First-principles data

Compound, Space group, Theory, Remark, Surface energy [J/m²]
TlBa15W7TcO40(10-1), Cm, r2SCAN meta-GGA, may be polar, 0.55